Computed values

initially bare monoclinic ZrO2(-111), after adsorbing 3.0 HBr per nm², 1.33 nm² cell | r²SCAN+rVV10 (remark: a rebuilt layer, which a real surface needn't reach; from a provisional projection) | mean ICOHP of the intact O–Zr back bonds before modification, for surface O bonded to 1 H of the added atoms: -6.47 eV | mean ICOHP per intact O–Zr back bond in the modified surface, surface O carrying 1 added H: -4.02 eV